Calculated properties

Ca4P6N12Te (I-43m)
functional: the Bethe-Salpeter equation (on r2SCAN's bands)
E$_{b}$^BSE (lowest singlet exciton): 0.990 eV
ΔE$_{ST}$: 333.0 meV

In(SeO$_{4}$)(OH) (P$\bar{1}$), gap: HSE06
functional: the Bethe-Salpeter equation (on r2SCAN's bands)
E$_{b}$^BSE (lowest singlet exciton): 0.874 eV
splitting between the lowest singlet and the lowest bright exciton: 464 meV
first bright exciton's total oscillator strength: 0.15 per nm³
oscillator strength f of the lowest-energy bright exciton, maximized over light polarization: 0.5 per nm³
ΔE$_{ST}$: 378.6 meV

NaScO2 (P63/mmc)
functional: the Bethe-Salpeter equation (on r2SCAN's bands)
E$_{b}$^BSE (lowest singlet exciton): 1.160 eV
splitting between the lowest singlet and the lowest bright exciton: 61 meV
E(first non-dark singlet) − E(S$_{1}$): 61 meV
first bright exciton's total oscillator strength: 1.42 per nm³
oscillator strength f of the lowest-energy bright exciton, maximized over light polarization: 2.1 per nm³
ΔE$_{ST}$: 172.3 meV

Cs$_{2}$PdF$_{4}$ (I4/mmm), gap: HSE06
functional: the Bethe-Salpeter equation (on r2SCAN's bands)
E$_{b}$^BSE (lowest singlet exciton): 4.774 eV
ΔE$_{ST}$: 574.8 meV

TaS$_{2}$I$_{2}$ (P$\bar{1}$)
functional: the Bethe-Salpeter equation (on r2SCAN's bands)
E$_{b}$^BSE (lowest singlet exciton): 0.409 eV
E(first non-dark singlet) − E(S$_{1}$): 295 meV
ΔE$_{ST}$: 145.9 meV

LiAlS$_{2}$ (F$\bar{4}$3m), gap: HSE06
functional: the Bethe-Salpeter equation (on r2SCAN's bands)
E$_{b}$^BSE (lowest singlet exciton): 0.245 eV
ΔE$_{ST}$: 2.0 meV

vacancy-ordered double perovskite Cs$_{2}$HfCl$_{6}$, gap: HSE06
functional: the Bethe-Salpeter equation (on r2SCAN's bands)
E$_{b}$^BSE (lowest singlet exciton): 1.937 eV
splitting between the lowest singlet and the lowest bright exciton: 368 meV
first bright exciton's total oscillator strength: 1.66 per nm³
oscillator strength f of the lowest-energy bright exciton, maximized over light polarization: 1.7 per nm³
ΔE$_{ST}$: 231.3 meV

MgSnO$_{3}$ (R3c)
functional: the Bethe-Salpeter equation (on r2SCAN's bands)
E$_{b}$^BSE (lowest singlet exciton): 0.327 eV
splitting between the lowest singlet and the lowest bright exciton: 0.000 meV
first bright exciton's total oscillator strength: 0.50 per nm³
oscillator strength f of the lowest-energy bright exciton, maximized over light polarization: 0.7 per nm³

TlCdCl$_{3}$ (Cmcm), gap: HSE06
functional: the Bethe-Salpeter equation (on r2SCAN's bands)
E$_{b}$^BSE (lowest singlet exciton): 0.620 eV
splitting between the lowest singlet and the lowest bright exciton: 0.000 meV
E(first non-dark singlet) − E(S$_{1}$): 0.000 meV
first bright exciton's total oscillator strength: 0.10 per nm³
oscillator strength f of the lowest-energy bright exciton, maximized over light polarization: 0.3 per nm³

ThSnCl$_{6}$ (P$\bar{6}$), gap: HSE06
functional: the Bethe-Salpeter equation (on r2SCAN's bands)
E$_{b}$^BSE (lowest singlet exciton): 0.529 eV
splitting between the lowest singlet and the lowest bright exciton: 100 meV
E(first non-dark singlet) − E(S$_{1}$): 100 meV
ΔE$_{ST}$: 24.2 meV